| Formula | System | Functional | Remark | Transition level above valence band of 4H-SiC (+1/0) [eV] | Transition level below conduction band of 4H-SiC (+1/0) [eV] | Transition level above valence band of amorphous SiO2 (+1/0) [eV] | Transition level below conduction band of amorphous SiO2 (+1/0) [eV] |
|---|---|---|---|---|---|---|---|
| Si_C substitutional defect near the SiO2-on-4H-SiC polar-face interfaces (model 3) | 0.5 Å into the 4H-SiC from interface 2, the C face, (000-1), of 4H-SiC against SiO2, at a site bonded to 4 Si | HSE06 hybrid DFT | one site in one model; includes a wider rearrangement of the stack; not converged with the cell's size; this method missed its lab check | 0.63 | 2.51 | 3.27 | 4.20 |